Compound & Space group & System & observed & Theory & Remark & Result \\
\hline
(100) α-strontium metasilicate surface & C2/c & - & - & DFT (r2SCAN) & - & IE (semilocal DFT) 5.85 eV; electron affinity χ from a semilocal functional 0.52 eV \\
L1₁-ordered CuPt & - & - & CuPt (hongshiite, R-3m): density 15.75 g/cm³ & DFT (r2SCAN) & - & mass density 15.79 g/cm3; energy relative to the most stable decomposition products -25 meV atom⁻¹; cohesive energy (E$_{coh}$) 4.96 eV atom⁻¹; electronic density of states at the Fermi level N(E$_{F}$) 0.38 per eV per atom \\
ZnTiN2 & R-3m & - & - & hybrid DFT (HSE06) & - & computed band gap 1.53 eV \\
CsNdW2O8 & C2/c & - & - & DFT (r2SCAN) & - & mass density 7.45 g/cm3; energy relative to the most stable decomposition products -22 meV atom⁻¹ \\
Hg$_{3}$Y$_{5}$ & P6$_{3}$/mcm & - & - & r2SCAN+rVV10 & - & degree of elongation of the equilibrium particle shape 1; flatness of the minimum-surface-energy crystal shape 1.19; percentage area of the main crystallographic form in the equilibrium habit 21 %; weighted surface energy of the Wulff shape 1.149 J m⁻²; 5 nm particle formation energy -0.212 eV atom⁻¹; Wadell sphericity of the Wulff polyhedron 0.98 \\
LiZnBO3 & Cc & - & - & DFT (r2SCAN) & - & depth of the in-gap state of the self-trapped hole 1.67 eV; E$_{ST}$ (hole) 0.657 eV \\
sodium cyanate (NaOCN) & R3m & - & density 1.937 g/cm³ (F5_1 type) & DFT (r2SCAN) & - & mass density 1.94 g/cm3; energy relative to the most stable decomposition products 79 meV atom⁻¹; cohesive energy (E$_{coh}$) 5.12 eV atom⁻¹ \\
(001) NiLa$_{2}$O$_{4}$ surface & Cmce & - & - & r2SCAN+U & about 2.0 eV less on a face of like energy & electron affinity χ from a semilocal functional 2.51 eV; IE (semilocal DFT) 4.99 eV \\
Zn$_{3}$Sr$_{2}$As$_{2}$O$_{2}$ & I4/mmm & - & - & DFT (r2SCAN) & - & mass density 5.81 g/cm3; energy relative to the most stable decomposition products -4 meV atom⁻¹; cohesive energy (E$_{coh}$) 3.65 eV atom⁻¹ \\
(110) ordered GeTe$_{0.75}$S$_{0.25}$ surface & Pmn2$_{1}$ & - & - & DFT (r2SCAN) & - & ionization energy 4.79 eV \\
NiAg$_{7}$Sb$_{8}$S$_{8}$ & P1 & - & - & r2SCAN+rVV10 & - & mean atomic volume 25.6 Å^3/atom \\
(110) Ga$_{2}$MgSiN$_{4}$ surface & I-42m & - & - & r2SCAN+rVV10 & from the mean of two faces 0.9 eV apart & electron affinity χ from a semilocal functional 2.79 eV; IE (semilocal DFT) 6.12 eV \\
(013) BiSnPt$_{2}$Ba surface & P2$_{1}$/m & - & - & r2SCAN+rVV10 & - & surface energy 0.90 J m⁻² \\
RhCuTe$_{4}$ & P2$_{1}$/c & - & - & DFT (r2SCAN) & - & magnetization M 0.00 μB per atom \\
Cr$_{2}$VB$_{4}$ & Immm & - & - & DFT (r2SCAN) & - & mean atomic volume 8.2 Å^3/atom \\
PtFeSb$_{4}$ & P2$_{1}$/c & - & - & DFT (r2SCAN) & - & maximum atomic magnetic moment μ$_{max}$ 1.62 μB; saturation magnetic polarisation J$_{s}$ 0.00 T; absolute DOS spin polarization at E$_{F}$ 0.00 %; energy by which FM order is favored over the best competing order -64 meV per magnetic atom \\
HfMgN$_{2}$ & I4$_{1}$/amd & - & - & a search for surface states (r2SCAN) & may differ on a face or cut of like energy & computed in-gap extent of unoccupied surface states below the bulk CBM 0.00 eV; computed extent of occupied surface states into the band gap 0.20 eV; computed total extent of surface states into the band gap 0.20 eV \\
(20-21) Hf$_{2}$YB$_{6}$ surface & P6/mmm & - & - & DFT (r2SCAN) & - & surface energy 2.94 J m⁻² \\
(20-1) Ga$_{7}$Cu$_{8}$BiO$_{16}$ surface & C2/m & - & - & DFT (r2SCAN) & - & surface energy 0.57 J m⁻² \\
Ni$_{2}$LiO$_{4}$ & Imma & - & - & r2SCAN+U & - & B$_{0}$ 148 GPa \\
Rb$_{3}$GeS$_{3}$ & C2/m & neutral point defect $\mathrm{V_{S}}$, under sulfur-rich conditions & - & DFT (r2SCAN) & - & defect formation energy 2.45 eV \\
InSr$_{2}$N & Cmcm & - & - & DFT (r2SCAN) & - & mass density 4.83 g/cm3; energy relative to the most stable decomposition products 18 meV atom⁻¹; cohesive energy (E$_{coh}$) 3.34 eV atom⁻¹; electronic density of states at the Fermi level N(E$_{F}$) 0.36 per eV per atom \\
Ga$_{2}$CuRh & Fm-3m & - & - & DFT (r2SCAN) & - & B$_{0}$ 164 GPa \\
(101) Mo$_{2}$Zn$_{3}$O$_{9}$ surface & P2$_{1}$/m & - & - & the study of adsorption in HSE06 (starting from r2SCAN's structures) & - & energy of adsorption of OH from the Heyd–Scuseria–Ernzerhof (HSE06) functional 2.37 eV \\